Q: What does r2SCAN give for Zr2IrPd (P21/m)?
A: The C11 is 229 GPa, the C12 is 148 GPa, the C13 is 134 GPa, the C22 is 244 GPa, the C23 is 155 GPa and the C33 is 175 GPa.